Al3P2As in Pmm2, no. 25, under +3.6% shear between [001] and [100] / PBE / average nearest-neighbour interatomic distance: 2.392 Å / minimum distance from P to its nearest neighbors: 2.376 Å / largest P–ligand distance in the first coordination shell: 2.420 Å